At the r²SCAN level, TaTi₃V₆W₂ [R3m, #160] shows an enthalpy of formation of 0.00 eV per atom.
At the HSE06 level, a neutral Ba monovacancy (site 4 of 4) in Ba₇Sb₄O [C2/m, #12] (36-site supercell, all Δμ = 0 relative to the elemental phases) (remark: doubtful: it includes the strain energy of another functional's geometry) shows a formation enthalpy of 3.17 eV.
At the HSE06 level, CaRh₂GeP [I4mm, #107] shows an electronic DOS in a window of about ±0.2 eV centered on the Fermi energy of 0.325 states/eV per atom.
At the PBEsol level, LaGaSe₂ [Pm, #6] shows a cell parameter a of 4.134 Å, a b-axis length of 4.234 Å and a unit cell dimension c of 5.809 Å.